compound & space group & system & functional & remark & on-site magnetic moment of Ru in the -1 charge state, integrated over the PAW sphere [Bohr magnetons] \\
\hline
ordered ZnSe₀.₂₅S₀.₇₅ & P4̄3m & ruthenium interstitial defect, ordered alloy & DFT-r2SCAN & the spin is unsure; a lower state may be missing & 0.78 \\